First-principles data

crystal  space group  theory  result
YNi3Zn2  Cmmm  r²SCAN  electrons per atom (filled shells, Y 4d) 2.4; band centre from the Fermi level (filled shells, Y 4d) -2.66 eV; electrons per atom (filled shells, Ni 3d) 9.0; band centre from the Fermi level (filled shells, Ni 3d) -1.80 eV; electrons per atom (filled shells, Zn 3d) 9.9; band centre from the Fermi level (filled shells, Zn 3d) -7.47 eV
SrLa14Y  P4/mmm  r²SCAN  electrons per atom (filled shells, La 5d) 2.3; band centre from the Fermi level (filled shells, La 5d) -0.89 eV; electrons per atom (filled shells, La 4f) 0.1; band centre from the Fermi level (filled shells, La 4f) -0.59 eV; electrons per atom (filled shells, Y 4d) 1.7; band centre from the Fermi level (filled shells, Y 4d) -0.78 eV
TaSeS  P3m1  r2SCAN+rVV10  electrons per atom (filled shells, Ta 5d) 3.8; electrons per atom (filled shells, Se 4p) 4.3; band centre from the Fermi level (filled shells, Se 4p) -3.80 eV; electrons per atom (filled shells, S 3p) 4.4; band centre from the Fermi level (filled shells, S 3p) -4.26 eV
KCu4As2  R-3m  r²SCAN  electrons per atom (filled shells, K 3p) 6.0; band centre from the Fermi level (filled shells, K 3p) -14.82 eV; electrons per atom (filled shells, Cu 3d) 9.8; band centre from the Fermi level (filled shells, Cu 3d) -3.01 eV; electrons per atom (filled shells, As 4s) 1.7; band centre from the Fermi level (filled shells, As 4s) -11.21 eV
Rb3K2TlCl6  C2/m  r2SCAN+rVV10  electrons per atom (filled shells, Rb 4p) 6.0; band centre from the valence band top (filled shells, Rb 4p) -9.07 eV; electrons per atom (filled shells, K 3p) 6.0; band centre from the valence band top (filled shells, K 3p) -11.71 eV; electrons per atom (filled shells, Tl 6s) 1.9; band centre from the valence band top (filled shells, Tl 6s) -2.86 eV
ScTi2Zn2  C2/m  r²SCAN  electrons per atom (filled shells, Sc 3d) 2.2; band centre from the Fermi level (filled shells, Sc 3d) -1.60 eV; electrons per atom (filled shells, Ti 3d) 3.1; band centre from the Fermi level (filled shells, Ti 3d) -1.25 eV; electrons per atom (filled shells, Zn 3d) 9.9; band centre from the Fermi level (filled shells, Zn 3d) -7.33 eV
CaLaNi6Pt2B2  P6/mmm  r²SCAN  electrons per atom (filled shells, La 5d) 2.4; band centre from the Fermi level (filled shells, La 5d) -3.62 eV; electrons per atom (filled shells, La 4f) 0.3; band centre from the Fermi level (filled shells, La 4f) -2.42 eV; electrons per atom (filled shells, Ni 3d) 8.8; band centre from the Fermi level (filled shells, Ni 3d) -2.15 eV
La3Pt4Ga4  Immm  r²SCAN  electrons per atom (filled shells, Ga 4s) 1.1; band centre from the Fermi level (filled shells, Ga 4s) -6.61 eV; electrons per atom (filled shells, Ga 4p) 2.1; band centre from the Fermi level (filled shells, Ga 4p) -3.13 eV
Ti2Te3Se  Pm  r2SCAN+rVV10  electrons per atom (filled shells, Se 4p) 4.5; band centre from the Fermi level (filled shells, Se 4p) -3.40 eV
Nb14InSn  Cmmm  r²SCAN  electrons per atom (filled shells, Nb 4d) 4.2; band centre from the Fermi level (filled shells, Nb 4d) -1.71 eV; electrons per atom (filled shells, In 5s) 1.0; band centre from the Fermi level (filled shells, In 5s) -6.50 eV; electrons per atom (filled shells, In 5p) 2.3; band centre from the Fermi level (filled shells, In 5p) -2.70 eV
CsLuHgTe3  Cmcm  r2SCAN+rVV10  electrons per atom (filled shells, Cs 5p) 6.0; band centre from the valence band top (filled shells, Cs 5p) -8.86 eV; electrons per atom (filled shells, Lu 5d) 1.9; electrons per atom (filled shells, Lu 4f) 14; band centre from the valence band top (filled shells, Lu 4f) -5.36 eV; electrons per atom (filled shells, Hg 5d) 9.9
InHf3N2  P63/mmc  r²SCAN  electrons per atom (filled shells, In 5s) 1.1; band centre from the Fermi level (filled shells, In 5s) -5.74 eV; electrons per atom (filled shells, In 5p) 2.2; band centre from the Fermi level (filled shells, In 5p) -3.00 eV; electrons per atom (filled shells, Hf 5d) 2.6; band centre from the Fermi level (filled shells, Hf 5d) -3.21 eV
C8H6N4OS  P-1  r2SCAN+rVV10  electrons per atom (filled shells, N 2p) 3.5; band centre from the valence band top (filled shells, N 2p) -4.05 eV; electrons per atom (filled shells, S 3p) 2.7; band centre from the valence band top (filled shells, S 3p) -4.99 eV
V6AuGa  C2/m  r²SCAN  electrons per atom (filled shells, V 3d) 4.0; band centre from the Fermi level (filled shells, V 3d) -1.47 eV; electrons per atom (filled shells, Au 5d) 9.4; band centre from the Fermi level (filled shells, Au 5d) -6.12 eV; electrons per atom (filled shells, Ga 4s) 1.2; band centre from the Fermi level (filled shells, Ga 4s) -7.65 eV
Gd2CoGa8  P4/mmm  r²SCAN  electrons per atom (filled shells, Gd 5d) 2.6; band centre from the Fermi level (filled shells, Gd 5d) -2.87 eV; electrons per atom (filled shells, Gd 4f) 7.0; band centre from the Fermi level (filled shells, Gd 4f) -4.96 eV; electrons per atom (filled shells, Co 3d) 8.0; band centre from the Fermi level (filled shells, Co 3d) -1.76 eV
Cu4Zn  I4/m  r²SCAN  electrons per atom (filled shells, Cu 3d) 9.8; band centre from the Fermi level (filled shells, Cu 3d) -3.17 eV; electrons per atom (filled shells, Zn 3d) 10; band centre from the Fermi level (filled shells, Zn 3d) -7.72 eV
clinopyroxene CaMgGe2O6  -  r²SCAN  electrons per atom (filled shells, Ge 4s) 0.5; band centre from the valence band top (filled shells, Ge 4s) -7.06 eV; electrons per atom (filled shells, Ge 4p) 1.0; band centre from the valence band top (filled shells, Ge 4p) -3.95 eV; electrons per atom (filled shells, O 2p) 5.2; band centre from the valence band top (filled shells, O 2p) -2.19 eV
CaY2Ge4O12  Cmme  r²SCAN  electrons per atom (filled shells, Y 4d) 1.1; band centre from the valence band top (filled shells, Y 4d) -2.72 eV; electrons per atom (filled shells, Ge 4s) 0.6; band centre from the valence band top (filled shells, Ge 4s) -7.15 eV; electrons per atom (filled shells, Ge 4p) 1.0; band centre from the valence band top (filled shells, Ge 4p) -4.00 eV
BaPt  Cmcm  r²SCAN  electrons per atom (filled shells, Ba 5p) 6.0; band centre from the Fermi level (filled shells, Ba 5p) -13.23 eV; electrons per atom (filled shells, Pt 5d) 9.5; band centre from the Fermi level (filled shells, Pt 5d) -2.08 eV
Rb3In(OH)6  R-3c  r²SCAN  electrons per atom (filled shells, O 2p) 5.1; band centre from the valence band top (filled shells, O 2p) -1.78 eV; electrons per atom (filled shells, H 1s) 0.3; band centre from the valence band top (filled shells, H 1s) -4.57 eV
Sr2CuAu4Ge3  P-4m2  r²SCAN  electrons per atom (filled shells, Ge 4p) 3.4; band centre from the Fermi level (filled shells, Ge 4p) -3.18 eV
InRuF6  C2/m  r2SCAN+rVV10  electrons per atom (filled shells, In 5s) 0.4; band centre from the valence band top (filled shells, In 5s) -7.74 eV; electrons per atom (filled shells, In 5p) 0.5; band centre from the valence band top (filled shells, In 5p) -6.50 eV; electrons per atom (filled shells, Ru 4d) 6.0; band centre from the valence band top (filled shells, Ru 4d) -2.35 eV
Sr2Ir3ZnSn4  P-4m2  r²SCAN  electrons per atom (filled shells, Sn 5p) 3.0; band centre from the Fermi level (filled shells, Sn 5p) -3.24 eV
MgRh3Ga2  P-3m1  r²SCAN  electrons per atom (filled shells, Rh 4d) 8.5; band centre from the Fermi level (filled shells, Rh 4d) -2.56 eV; electrons per atom (filled shells, Ga 4s) 1.1; band centre from the Fermi level (filled shells, Ga 4s) -7.49 eV; electrons per atom (filled shells, Ga 4p) 2.2; band centre from the Fermi level (filled shells, Ga 4p) -3.90 eV